Computed values

Task: estimate the r2SCAN+rVV10 result for Ca4As2O in I-42d.
Answer: E_f -1.8 eV atom⁻¹

Q: What does r2SCAN+rVV10 give for La3Bi5O8I4Cl4 in Pmm2?
A: The E_f is -2.1 eV atom⁻¹.

Task: estimate the r2SCAN result for CsHf2Ir8Sb2 in P4/mmm.
Answer: E_f -0.6 eV atom⁻¹

Q: What does r2SCAN give for intermetallic HfW8 in I4/mmm?
A: The E_f is 0.0 eV atom⁻¹.

Q: What does r2SCAN give for SrGeN2 in P21/c?
A: The E_f is -0.7 eV atom⁻¹.

Q: What does r2SCAN give for AgZn2GaS4 in I-42m?
A: The E_f is -0.8 eV atom⁻¹.

Q: What does r2SCAN+rVV10 give for Cs2MgSiTe4 in P2/c?
A: The E_f is -0.9 eV atom⁻¹.

Q: What does r2SCAN+rVV10 give for the cesium silver iodide CsAgI2 in Pcca?
A: The E_f is -1.0 eV atom⁻¹.

Q: What does r2SCAN give for the potassium molybdenum oxide KMo2O4 in P-1?
A: The E_f is -2.1 eV atom⁻¹.

Task: estimate the r2SCAN result for the scandium hafnium nitride Sc3HfN in R-3m.
Answer: E_f -0.9 eV atom⁻¹

Task: estimate the r2SCAN+rVV10 result for GeS2 in P42/nmc.
Answer: E_f -0.4 eV atom⁻¹
Experimentally, GeS2 (phase not stated) has a formation enthalpy of -125.4 kJ/mol (298 K).

Task: estimate the LDA result for the lanthanum gallium nitride LaGaN in P4/nmm.
Answer: E_f -1.1 eV atom⁻¹